Calculated properties

Calculations on gallium niobate (space group P2/c) with PBEsol, quasi-harmonic to first order yield an average linear thermal expansion coefficient at 300 K (PBEsol) of 5.7 ×10⁻⁶ K⁻¹, an average linear thermal expansion coefficient from 300 to 1000 K calculated with PBEsol of 7.1 ×10⁻⁶ K⁻¹ and a PBEsol Grüneisen parameter γ at 300 K of 1.16.